First-principles data

ZnCdSeTe (I2₁2₁2₁) was studied in r2SCAN+D3(BJ)-ATM, where its mean atomic volume equals 28.2 Å^3/atom.

Within SCAN+rVV10, PdSn₃Ba (I4mm) is found to have a mean atomic volume of 26.7 Å^3/atom.